First-principles data

* ScLiHfSe4 (space group Imma): PET-MAD-S 1.6 (machine-learned potential) atomic volume 24.1 Å³/atom
* Fe3Co6Ni2Pd4 (space group Cm): DFT (PBEsol) atomic volume 11.9 Å³/atom
* CaFe2SiP (space group I4mm): PET-OMat-S (machine-learned potential) atomic volume 14.7 Å³/atom
* NaAg3ZrSe3S (space group R3m): DFT (PBEsol) atomic volume 26.0 Å³/atom